Calculated properties

[r2SCAN] LaTa₃O₉ (Pnma, orthorhombic), (101) slab: surface energy = 1.13 J/m2
[r2SCAN+rVV10] LaSb₂ (Cmce, orthorhombic), (100) slab: surface energy = 0.79 J/m2
[r2SCAN] Mg₃Au₆Zn (P2₁/m, monoclinic), (010) slab: surface energy = 0.90 J/m2
[r2SCAN] Li₃MnGa₄ (I4/mmm, tetragonal), (101) slab (remark: perhaps lowered by a distortion): surface energy = 0.69 J/m2